With r2SCAN+rVV10, we obtain for SrPbP2Se6 (P-1) an energy of formation of -0.78 eV/atom.
Calculations on H6K2Ni (P-3m1) with r2SCAN yield an energy of formation of -0.23 eV/atom.
With r2SCAN+rVV10, we obtain for CuAlTe2 (P-4m2) an energy of formation of -0.39 eV/atom.
Calculations on Pd5SiSm (P4/mmm) with PBE yield an energy of formation of -0.78 eV/atom.
With r2SCAN+rVV10, we obtain for AuBiS2 (P3121) an energy of formation of -0.25 eV/atom.
With r2SCAN+rVV10, we obtain for Hg2P2S2W (P3m1) an energy of formation of -0.36 eV/atom.
Calculations on AlFO (Pnma) with PBE yield an energy of formation of -3.16 eV/atom.
With PBE, we obtain for Pt2Se3Tl (P-3m1) an energy of formation of -0.45 eV/atom.
Calculations on Mo3STe3 (R-3) with r2SCAN+D4 yield an energy of formation of -0.40 eV/atom.
With r2SCAN, we obtain for PtAuIn3Al (P4/nmm) an energy of formation of -0.53 eV/atom.
Experiment gives As (yellow) a formation enthalpy of 0.151 eV/atom (298 K). Calculations on bcc As with r2SCAN+rVV10 yield an energy of formation of 0.57 eV/atom.
With PBE, we obtain for As2GdTeTh2 (P63/mmc) an energy of formation of -1.34 eV/atom.
Calculations on BiHgS2Cl (P21/m) with vdW-DF3-opt2 yield an energy of formation of -0.45 eV/atom.
With r2SCAN, we obtain for BSi3Ta5 (P63/mcm) an energy of formation of -0.68 eV/atom.
With r2SCAN, we obtain for CsPaS3 (P63/mmc) an energy of formation of -1.84 eV/atom.
With r2SCAN+rVV10, we obtain for B1 SeY an energy of formation of -2.04 eV/atom.
Calculations on SrTi2O4 (Cmcm) with r2SCAN+U yield an energy of formation of -3.21 eV/atom.
With r2SCAN+U, we obtain for Cl5KMnRb (P4/mmm) an energy of formation of -1.79 eV/atom.
Calculations on SiTiY (Pnma) with PBE yield an energy of formation of -0.62 eV/atom.
With r2SCAN+U+rVV10, we obtain for AgCl6CrK2 (P-3m1) an energy of formation of -1.59 eV/atom.
With r2SCAN, we obtain for Ba5AuGa5 (P-6m2) an energy of formation of -0.51 eV/atom.
With r2SCAN+U, we obtain for Co3O8Rb5 (Cc) an energy of formation of -1.34 eV/atom.
Calculations on Cs2CuF4 (I4/mmm) with r2SCAN yield an energy of formation of -2.52 eV/atom.
Calculations on NbOs2Ti (Fm-3m) with PBE yield an energy of formation of -0.41 eV/atom.
Calculations on β-BiKSe2 with PBE yield an energy of formation of -0.80 eV/atom.
Calculations on Sr2HgPb (Fm-3m) with r2SCAN yield an energy of formation of -0.72 eV/atom.
Calculations on BeGeIr (Pnma) with r2SCAN yield an energy of formation of -0.37 eV/atom.
With r2SCAN, we obtain for ordered Zr0.25Ti0.75Sb (P-3m1) an energy of formation of -0.62 eV/atom.
Calculations on amblygonite (AlFLiO4P) with r2SCAN yield an energy of formation of -2.97 eV/atom.
Calculations on TmTiSbO6 (P312) with r2SCAN yield an energy of formation of -2.86 eV/atom.
Measurements on CaCl2O8 (Pbca) find a formation enthalpy of -176.09 kcal/mol, or -0.69418 eV/atom (298 K). Calculations on CaCl2O8 (P-1) with r2SCAN yield an energy of formation of -0.66 eV/atom.
With PBE, we obtain for Fe2ILaY (P3m1) an energy of formation of -0.49 eV/atom.